DFT results

r2SCAN+rVV10 run on clean Si(001)-2×1, band of the C-Si stretch of SiH bonded to C and two Cl (mixed with the skeletal bend at C bonded to four Si; one mode per cell) at the reacting site after the step SiH2Cl2(g) → SiHCl2* + H* (at the two atoms of one dimer (bare Si and bare C)), 2.4 nm² cell (remark: not checked against measurements; this method's intensities are noisy on Si and Ge, and weak ones by twofold or more; the product may have lower forms) finished: IR intensity per cell with the field normal to the surface = 58 km/mol